Relaxed structures from a DFT study of Cu on Ga's site at the As core of the perfect 60° dislocation in GaAs (F-43m)

They can include metastable forms and reference structures, such as a clean host or a free molecule. Learned potentials proposed many of the starting structures, and made any amorphous part.

The defect in the dipole's cell (As288CuGa287, charge -2), relaxed in r2SCAN:
576
Lattice="18.9511 -19.7375 -0.8986 22.6495 19.7375 0.508 0 0 16.0337" pbc="T T T"
As 24.83 -0.431 -0.207
As 23.02 -3.708 0.034
Ga 18.347 -2.879 0.037
Ga 25.323 -2.868 0.032
As 16.112 -3.749 0.123
As 20.653 -16.864 0.191
Ga 23.04 -16.034 0.183
As 23.198 -13.563 0.226
Ga 25.566 -12.771 0.245
As 25.612 -10.276 0.234
Ga 20.934 -9.452 0.221
As 20.878 -6.993 0.172
As 27.958 -6.915 0.218
Ga 16.277 -6.181 0.233
Ga 23.184 -6.171 0.153
As 30.335 -3.431 0.197
Ga 11.655 -3.018 0.244
Ga 16.128 -16.036 0.253
As 16.282 -13.583 0.314
Ga 18.587 -12.74 0.255
As 18.629 -10.285 0.262
Ga 27.956 -9.435 0.281
Ga 30.299 -5.989 0.28
Ga 14.083 -9.495 0.385
As 14.033 -7.084 0.394
As 11.789 -10.284 0.493
Ga 32.87 -2.735 0.492
Ga 9.488 -6.349 0.592
As 40.426 -0.438 0.646
As 7.171 -7.041 0.699
As 9.481 -3.964 0.691
As 33.497 -0.314 0.731
Ga 35.906 0.449 0.681
Ga 5.183 -2.852 0.846
As 36.463 2.87 0.826
Ga 34.447 7.049 0.947
As 5.752 -0.435 1.027
Ga 1.205 0.437 1.018
Ga 8.195 0.37 1.04
Ga 32.14 3.973 1
As 32.134 6.361 1.049
As 8.85 2.773 1.122
As 29.904 3.113 1.139
Ga 29.818 10.291 1.148
Ga 27.563 7.081 1.233
As 27.526 9.5 1.245
Ga 11.414 3.505 1.273
As 11.315 6.044 1.279
Ga 13.66 6.932 1.333
As 13.66 9.456 1.285
Ga 22.972 10.283 1.345
Ga 25.333 13.593 1.325
Ga 25.445 3.748 1.415
As 18.405 6.152 1.414
As 25.315 6.192 1.35
Ga 20.706 6.983 1.406
As 20.669 9.446 1.374
Ga 16.002 10.278 1.352
As 23.028 12.74 1.369
As 16.063 12.767 1.355
Ga 18.422 13.561 1.391
As 18.617 16.024 1.449
As 25.508 16.044 1.399
As 16.253 2.825 1.477
As 23.214 2.862 1.513
Ga 18.543 3.68 1.505
Ga 20.994 16.864 1.45
As 14.461 -0.537 1.622
Ga 16.673 0.369 1.736
As 21.396 -0.441 1.8
As 28.275 -0.353 1.786
Ga 23.639 0.425 1.763
Ga 21.805 -2.883 2.017
As 19.534 -3.722 2.057
As 26.607 -3.653 2.081
Ga 14.947 -2.888 2.109
Ga 28.949 -2.767 2.132
Ga 30.268 0.909 2.07
As 17.204 -16.885 2.242
Ga 19.544 -16.023 2.202
Ga 22.049 -12.735 2.23
As 22.099 -10.269 2.228
Ga 24.43 -9.453 2.228
As 17.428 -7.014 2.236
As 24.392 -6.976 2.173
Ga 19.706 -6.172 2.174
Ga 26.718 -6.134 2.2
As 19.716 -13.565 2.25
Ga 15.19 -12.736 2.337
As 29.118 -10.302 2.311
Ga 17.492 -9.457 2.274
As 31.475 -6.881 2.316
As 12.736 -3.799 2.313
As 15.211 -10.306 2.372
Ga 12.866 -6.217 2.377
Ga 10.646 -9.508 2.519
Ga 33.851 -6.118 2.454
As 34.009 -3.633 2.502
As 10.619 -7.111 2.573
Ga 36.444 -2.861 2.559
Ga 6.085 -6.199 2.729
Ga 8.489 -3.086 2.747
As 36.96 -0.43 2.671
Ga 39.341 0.421 2.652
As 6.178 -3.768 2.824
Ga 32.571 0.735 2.781
Ga 35.466 3.794 2.85
As 35.544 6.215 2.93
As 9.122 -0.727 3.02
As 2.277 -0.417 3.014
Ga 4.672 0.429 3.028
As 33.175 3.09 2.973
As 5.216 2.862 3.086
Ga 7.671 3.62 3.121
Ga 31 7.124 3.077
As 30.97 9.524 3.13
Ga 28.762 3.91 3.161
As 7.768 6.116 3.161
As 28.721 6.316 3.22
As 12.687 2.702 3.339
Ga 10.144 6.907 3.257
As 24.115 9.459 3.341
Ga 12.489 10.323 3.269
Ga 26.396 10.312 3.266
As 26.432 12.746 3.31
As 26.6 2.918 3.425
Ga 14.999 3.627 3.44
As 14.881 6.122 3.365
As 21.883 6.161 3.415
Ga 17.204 6.964 3.404
Ga 24.159 7.01 3.359
As 17.178 9.445 3.365
Ga 19.505 10.264 3.378
As 19.569 12.731 3.392
Ga 21.898 13.565 3.383
As 22.094 16.022 3.443
Ga 24.432 16.89 3.416
Ga 13.232 0.231 3.52
As 19.767 2.855 3.537
Ga 22.036 3.703 3.501
Ga 27.05 0.504 3.742
As 17.925 -0.45 3.776
As 24.835 -0.43 3.809
Ga 20.173 0.408 3.756
As 23.026 -3.71 4.048
Ga 18.336 -2.882 4.036
Ga 25.327 -2.868 4.045
As 16.098 -3.755 4.122
As 20.648 -16.864 4.195
Ga 23.035 -16.027 4.192
As 23.196 -13.559 4.233
As 25.611 -10.273 4.244
Ga 20.936 -9.455 4.233
As 20.881 -6.995 4.185
As 27.959 -6.915 4.23
Ga 16.271 -6.188 4.239
Ga 23.186 -6.173 4.165
As 30.337 -3.431 4.206
Ga 16.13 -16.039 4.263
As 16.284 -13.587 4.326
Ga 25.563 -12.766 4.259
Ga 18.589 -12.742 4.265
As 18.63 -10.286 4.273
Ga 27.957 -9.436 4.297
Ga 30.3 -5.989 4.29
Ga 14.07 -9.463 4.375
As 14.007 -7.04 4.368
Ga 11.666 -3.023 4.381
As 11.176 -0.645 4.393
As 11.788 -10.28 4.503
Ga 32.871 -2.736 4.501
Ga 9.48 -6.358 4.605
As 40.407 -0.44 4.643
As 7.166 -7.044 4.713
As 9.482 -3.979 4.719
As 33.501 -0.315 4.74
Ga 35.911 0.448 4.69
As 36.464 2.87 4.834
Ga 5.177 -2.855 4.853
As 5.725 -0.442 5.033
Ga 8.18 0.321 5.007
Ga 1.176 0.44 5.011
Ga 32.141 3.976 5.009
Ga 34.449 7.052 4.956
As 8.839 2.743 5.13
As 29.905 3.115 5.148
As 32.135 6.364 5.057
Ga 27.562 7.08 5.242
Ga 29.818 10.288 5.157
Ga 11.381 3.44 5.298
As 11.32 6 5.278
Ga 13.655 6.915 5.347
As 13.656 9.443 5.293
As 27.525 9.499 5.254
Ga 25.333 13.59 5.331
Ga 25.443 3.745 5.423
As 18.403 6.149 5.424
As 25.314 6.19 5.359
Ga 20.706 6.98 5.414
As 20.667 9.443 5.383
Ga 15.998 10.269 5.361
Ga 22.971 10.281 5.352
As 23.027 12.737 5.376
As 16.059 12.76 5.362
Ga 18.417 13.556 5.399
As 25.505 16.039 5.402
As 16.256 2.827 5.499
As 23.211 2.86 5.522
Ga 18.552 3.679 5.517
As 18.611 16.02 5.455
Ga 20.985 16.86 5.454
As 14.467 -0.538 5.678
Ga 16.697 0.377 5.732
As 21.37 -0.442 5.803
As 28.283 -0.353 5.795
Ga 23.621 0.422 5.768
Ga 21.796 -2.883 6.02
As 19.522 -3.719 6.061
As 26.612 -3.653 6.09
Ga 14.942 -2.929 6.118
Ga 28.954 -2.767 6.143
Ga 30.274 0.912 6.08
Ga 19.546 -16.029 6.211
Ga 22.051 -12.74 6.242
As 22.101 -10.273 6.237
Ga 24.431 -9.457 6.24
As 17.421 -7.012 6.244
As 24.396 -6.979 6.183
Ga 19.7 -6.172 6.18
Ga 26.719 -6.133 6.21
As 17.206 -16.891 6.25
As 19.718 -13.57 6.259
Ga 15.187 -12.722 6.339
As 29.121 -10.326 6.317
Ga 17.489 -9.456 6.282
As 31.474 -6.888 6.324
As 15.201 -10.287 6.366
Ga 12.876 -6.26 6.401
As 12.751 -3.852 6.385
Ga 10.642 -9.509 6.532
Ga 33.849 -6.123 6.463
As 34.009 -3.636 6.511
As 10.614 -7.114 6.587
Ga 36.444 -2.863 6.567
Ga 6.075 -6.201 6.742
As 36.965 -0.432 6.681
Ga 39.349 0.416 6.665
As 6.159 -3.775 6.834
Ga 8.468 -3.089 6.767
Ga 32.576 0.737 6.788
Ga 35.469 3.796 6.859
As 35.544 6.218 6.939
As 2.227 -0.421 7.003
Ga 4.596 0.44 7.001
As 33.177 3.092 6.98
As 9.017 -0.72 7.058
As 5.209 2.858 7.087
Ga 7.671 3.608 7.14
Ga 30.999 7.123 7.085
As 30.967 9.522 7.14
Ga 28.761 3.91 7.169
As 7.765 6.107 7.165
As 28.72 6.316 7.228
Ga 10.148 6.871 7.268
As 24.111 9.456 7.349
Ga 12.486 10.314 7.278
Ga 26.392 10.308 7.275
As 26.424 12.742 7.319
As 12.67 2.692 7.368
As 26.6 2.917 7.433
As 14.875 6.113 7.38
As 21.879 6.158 7.424
Ga 17.199 6.957 7.416
Ga 24.156 7.007 7.367
As 17.174 9.439 7.374
Ga 19.501 10.259 7.387
As 19.564 12.726 7.399
Ga 21.893 13.56 7.389
As 22.084 16.017 7.447
Ga 24.419 16.883 7.417
Ga 14.989 3.619 7.466
Ga 22.034 3.7 7.512
Ga 13.166 0.225 7.569
As 19.764 2.853 7.551
Ga 27.049 0.502 7.743
As 17.89 -0.448 7.799
As 24.834 -0.431 7.808
Ga 20.151 0.405 7.767
As 23.023 -3.71 8.05
Ga 18.334 -2.882 8.045
Ga 25.325 -2.869 8.049
As 16.096 -3.75 8.143
As 20.651 -16.868 8.206
Ga 23.039 -16.038 8.203
As 23.199 -13.567 8.243
Ga 20.936 -9.456 8.239
As 20.881 -6.996 8.188
As 27.961 -6.919 8.235
Ga 23.186 -6.174 8.17
As 30.34 -3.433 8.214
Ga 16.131 -16.04 8.267
As 16.284 -13.588 8.323
Ga 25.567 -12.777 8.269
Ga 18.59 -12.745 8.271
As 18.631 -10.29 8.277
As 25.613 -10.281 8.252
Ga 27.958 -9.442 8.299
Ga 16.268 -6.188 8.251
Ga 30.3 -5.991 8.298
Ga 14.073 -9.475 8.389
As 14.011 -7.056 8.395
Ga 11.625 -3.02 8.407
As 11.096 -0.652 8.396
As 11.787 -10.282 8.514
Ga 32.874 -2.736 8.51
Ga 9.473 -6.353 8.619
As 7.161 -7.048 8.722
As 9.449 -3.978 8.746
As 40.416 -0.442 8.66
As 33.504 -0.315 8.748
Ga 35.914 0.447 8.699
As 36.465 2.869 8.842
Ga 5.148 -2.866 8.862
As 5.583 -0.442 9.004
Ga 7.976 0.25 9.04
Ga 1.188 0.436 9.033
Ga 32.141 3.974 9.017
Ga 34.448 7.051 8.965
As 8.797 2.684 9.133
As 32.134 6.362 9.066
As 29.905 3.113 9.154
Ga 27.561 7.079 9.25
Ga 29.814 10.287 9.166
Ga 11.348 3.381 9.348
As 11.315 5.966 9.296
As 13.653 9.435 9.302
As 27.522 9.497 9.263
Ga 25.321 13.584 9.339
Ga 25.443 3.745 9.431
As 18.398 6.143 9.436
As 25.313 6.19 9.367
Ga 13.643 6.902 9.364
Ga 20.701 6.975 9.424
As 20.662 9.438 9.391
Ga 15.994 10.265 9.37
Ga 22.966 10.277 9.361
As 23.018 12.732 9.384
As 16.057 12.757 9.371
Ga 18.416 13.554 9.407
As 25.482 16.031 9.408
As 16.244 2.82 9.518
As 23.212 2.86 9.531
Ga 18.542 3.672 9.531
As 18.612 16.019 9.464
Ga 20.987 16.859 9.464
As 14.38 -0.53 9.766
As 21.38 -0.443 9.798
As 28.277 -0.354 9.801
Ga 16.634 0.364 9.761
Ga 23.628 0.422 9.767
Ga 21.8 -2.884 10.024
As 19.528 -3.72 10.064
As 26.608 -3.655 10.095
Ga 14.931 -2.919 10.137
Ga 28.951 -2.768 10.148
Ga 30.271 0.908 10.083
Ga 19.546 -16.03 10.222
Ga 22.051 -12.741 10.249
As 22.099 -10.274 10.245
Ga 24.43 -9.457 10.245
As 17.428 -7.018 10.247
As 24.393 -6.979 10.189
Ga 19.705 -6.173 10.184
Ga 26.718 -6.136 10.214
As 17.205 -16.886 10.26
As 19.718 -13.57 10.268
Ga 15.192 -12.74 10.342
As 29.12 -10.319 10.32
Ga 17.493 -9.461 10.286
As 31.475 -6.885 10.331
As 15.213 -10.312 10.366
Ga 12.862 -6.257 10.415
As 12.739 -3.846 10.399
Ga 10.64 -9.51 10.542
Ga 33.851 -6.12 10.471
As 34.012 -3.634 10.519
As 10.604 -7.115 10.6
Ga 36.448 -2.861 10.577
Ga 6.072 -6.192 10.746
As 36.968 -0.431 10.692
Ga 39.353 0.419 10.678
As 6.168 -3.769 10.834
Ga 8.451 -2.967 10.767
Ga 32.574 0.735 10.795
As 9.131 -0.657 10.931
Ga 35.467 3.792 10.866
As 35.544 6.213 10.946
As 2.243 -0.422 11.035
As 33.175 3.089 10.988
Ga 4.621 0.427 11.055
As 5.211 2.85 11.102
Ga 7.683 3.591 11.142
Ga 30.997 7.12 11.094
As 30.965 9.519 11.148
Ga 28.76 3.907 11.176
As 7.768 6.096 11.177
As 28.719 6.314 11.236
Ga 10.146 6.882 11.268
Ga 12.487 10.318 11.284
Ga 26.391 10.31 11.283
As 26.423 12.743 11.325
As 12.664 2.622 11.418
As 26.599 2.916 11.441
As 14.87 6.104 11.39
As 21.88 6.16 11.432
Ga 17.192 6.955 11.427
Ga 24.157 7.008 11.375
As 17.173 9.438 11.382
As 24.11 9.456 11.357
Ga 19.5 10.259 11.395
As 19.564 12.726 11.408
Ga 21.892 13.561 11.399
Ga 24.418 16.884 11.431
Ga 14.964 3.601 11.487
Ga 22.033 3.702 11.52
As 22.083 16.017 11.459
As 19.765 2.855 11.561
As 17.923 -0.448 11.785
As 24.829 -0.432 11.816
Ga 20.17 0.407 11.758
Ga 27.045 0.501 11.752
Ga 13.285 0.152 11.869
Ga 18.34 -2.881 12.047
As 16.108 -3.755 12.141
As 23.021 -3.709 12.059
Ga 25.323 -2.869 12.056
As 20.65 -16.867 12.219
Ga 23.038 -16.037 12.21
Ga 20.934 -9.455 12.247
As 20.879 -6.994 12.197
As 27.959 -6.917 12.242
Ga 23.184 -6.173 12.178
As 30.337 -3.431 12.222
Ga 16.13 -16.038 12.279
As 16.283 -13.585 12.338
As 23.198 -13.566 12.252
Ga 25.567 -12.775 12.272
Ga 18.589 -12.743 12.28
As 18.629 -10.288 12.287
As 25.612 -10.279 12.259
Ga 27.957 -9.439 12.304
Ga 16.276 -6.189 12.251
Ga 30.3 -5.99 12.304
Ga 14.083 -9.505 12.381
As 14.033 -7.095 12.372
As 11.788 -10.288 12.52
Ga 11.682 -3.094 12.481
Ga 32.874 -2.736 12.517
Ga 9.461 -6.338 12.627
As 7.154 -7.05 12.727
As 9.448 -3.959 12.719
As 40.421 -0.439 12.675
Ga 35.913 0.448 12.707
As 11.224 -0.747 12.793
As 33.502 -0.315 12.756
Ga 5.159 -2.854 12.853
Ga 8.181 0.268 12.949
As 36.464 2.87 12.851
As 5.712 -0.451 13.031
Ga 32.139 3.973 13.025
Ga 34.447 7.047 12.972
Ga 1.197 0.435 13.055
As 8.848 2.714 13.15
As 32.133 6.36 13.074
As 29.903 3.113 13.163
Ga 29.812 10.285 13.173
As 11.32 6.009 13.294
Ga 27.56 7.077 13.258
As 13.658 9.45 13.308
As 27.52 9.495 13.27
Ga 25.327 13.589 13.345
Ga 11.395 3.452 13.373
Ga 25.442 3.744 13.439
As 18.404 6.156 13.443
As 25.312 6.189 13.375
Ga 13.652 6.924 13.369
Ga 20.705 6.984 13.431
As 20.667 9.446 13.399
Ga 15.999 10.274 13.377
Ga 22.969 10.282 13.368
As 23.023 12.737 13.393
As 16.062 12.764 13.379
Ga 18.421 13.559 13.417
As 25.492 16.037 13.417
As 16.256 2.821 13.526
As 23.211 2.86 13.539
Ga 18.539 3.685 13.537
As 18.617 16.023 13.475
Ga 20.992 16.863 13.478
As 21.373 -0.44 13.811
As 28.276 -0.355 13.809
Ga 16.749 0.365 13.778
Ga 23.623 0.421 13.777
As 14.546 -0.477 13.92
Ga 21.796 -2.881 14.035
As 19.524 -3.717 14.076
As 26.606 -3.654 14.104
Ga 14.971 -2.878 14.134
Ga 30.269 0.909 14.09
Ga 19.545 -16.026 14.231
As 24.393 -6.978 14.197
Ga 19.701 -6.168 14.194
Ga 26.717 -6.135 14.223
Ga 28.949 -2.768 14.156
As 17.205 -16.886 14.27
As 19.717 -13.567 14.277
Ga 22.05 -12.739 14.256
As 22.099 -10.272 14.253
As 29.119 -10.308 14.33
Ga 17.489 -9.456 14.297
Ga 24.43 -9.456 14.253
As 17.424 -7.013 14.259
As 31.475 -6.881 14.34
Ga 15.189 -12.73 14.357
As 15.206 -10.299 14.387
Ga 12.915 -6.359 14.412
As 12.849 -3.981 14.386
Ga 10.637 -9.512 14.545
Ga 33.852 -6.118 14.479
As 34.011 -3.632 14.529
As 10.618 -7.118 14.592
Ga 36.447 -2.86 14.586
As 36.965 -0.43 14.701
Ga 39.35 0.419 14.688
Ga 6.061 -6.218 14.755
As 6.121 -3.794 14.841
Ga 8.418 -3.114 14.769
Ga 32.571 0.735 14.803
Ga 35.466 3.794 14.875
As 2.283 -0.421 15.047
Ga 4.681 0.424 15.045
As 33.175 3.089 14.997
As 35.544 6.214 14.955
As 8.923 -0.737 15.059
As 5.218 2.857 15.109
Ga 7.675 3.603 15.128
Ga 30.997 7.118 15.102
Ga 28.76 3.907 15.186
As 7.77 6.106 15.182
As 28.718 6.313 15.244
As 30.964 9.517 15.155
As 11.358 -0.758 15.349
Ga 10.147 6.897 15.27
Ga 12.489 10.323 15.291
Ga 26.388 10.303 15.291
As 26.414 12.734 15.335
As 12.664 2.673 15.399
As 26.598 2.916 15.45
As 14.887 6.131 15.39
As 21.881 6.162 15.44
Ga 17.202 6.975 15.432
Ga 24.157 7.007 15.384
As 17.183 9.454 15.39
As 24.108 9.455 15.365
Ga 19.508 10.27 15.404
As 19.572 12.735 15.418
Ga 21.9 13.567 15.409
Ga 24.435 16.889 15.442
Ga 14.946 3.625 15.473
Ga 22.035 3.705 15.527
As 22.096 16.023 15.471
As 19.769 2.856 15.564
As 17.96 -0.446 15.832
Cu 13.387 0.443 15.76
Ga 20.194 0.411 15.796
Ga 27.045 0.501 15.761
